First-principles data

Within r²SCAN+rVV10 shifted to the HSE06 gap, Sr2CdSbP (Cmc2_1, orthorhombic) is found to have a refractive index at 589 nm for light polarized along a of 3.52, an index of refraction for b-polarized light (589 nm) of 3.60 and a n (E ∥ c, λ = 589 nm) of 3.64.
BaMg2Si (P4/nmm) was studied in r2SCAN meta-GGA, where its ρ × λ (worst axis) equals 239 ×10⁻¹⁶ Ω m².
LaRh4Sn6 (I-42m, tetragonal) was studied in r2SCAN meta-GGA, where its CIELAB lightness equals 77, its a* value equals -2, its color parameter b* equals 1 and its CIE 1976 a,b chroma equals 3.
Within r2SCAN meta-GGA, ordered Zr1.5Ti0.5Bi (Immm, orthorhombic) is found to have a bulk modulus B of 103 GPa.
CrNi2Zn (P4/mmm, tetragonal) was studied in r2SCAN meta-GGA, where its mean Bader atomic volume of chromium equals 10.5 Å³, its mean Bader atomic volume of nickel equals 12.4 Å³ and its mean Bader atomic volume of zinc equals 11.2 Å³.
Within r²SCAN+rVV10 shifted to the HSE06 gap, Tl3Dy2ErTe6 (C2/m, monoclinic) is found to have an index of refraction for b-polarized light (589 nm) of 3.47, a refractive index at 589 nm for light polarized along a of 3.47 and a RI (λ = 589 nm, ⊥ ab plane) of 3.55.
Within r2SCAN meta-GGA, V2CoPt8 (C2/m, monoclinic) is found to have a site-resolved magnetic moment (V) of -1.14 μ_B and a site-resolved magnetic moment (Co) of 2.22 μ_B.
ZrRhAu (P6_3/mmc, hexagonal) was studied in r2SCAN meta-GGA, where its R(450 nm) equals 55 %, its R(550 nm) equals 50 %, its R(633 nm) equals 50 % and its R(650 nm) equals 49 %.